First-principles data

crystal	symmetry	case	method	remark	result
zinc-blende AsGa	-	carriers: electrons	full matrix elements in PBEsol, on HSE06's bands	-	electron mobility calculated with full electron–phonon matrix elements 13000 cm² V⁻¹ s⁻¹
Ba2O8P2Pd	C2/m, monoclinic	-	full matrix elements in PBEsol, on HSE06's bands	not converged	electron mobility calculated with full electron–phonon matrix elements 1 cm² V⁻¹ s⁻¹
chalcopyrite CuGaS2	-	carriers: both	full matrix elements in PBEsol, on HSE06's bands	-	electron mobility calculated with full electron–phonon matrix elements 900 cm² V⁻¹ s⁻¹; hole mobility calculated with full matrix elements 100 cm² V⁻¹ s⁻¹
As4Ga2GeZn	I-42m, tetragonal	carriers: both	full matrix elements in PBEsol, on HSE06's bands	not converged	electron mobility calculated with full electron–phonon matrix elements 9300 cm² V⁻¹ s⁻¹